First-principles data

At the r2SCAN on HSE06 geometries level, interstitial C in alpha-Al2O3 (R-3c) (charge +1, spin 1/2, about C1 symmetry, nucleus: Al with 5 O at 1.80 to 2.06 Å and 1 C at 1.86 Å, 1.86 Å from the atom with the most spin) (remark: this charge is never the stable one; the isotropic part lacks core polarization) shows an isotropic ²⁷Al hyperfine coupling a of -30.9 MHz and an axial ²⁷Al hyperfine coupling b (A∥ = a + 2b) of 2.75 MHz.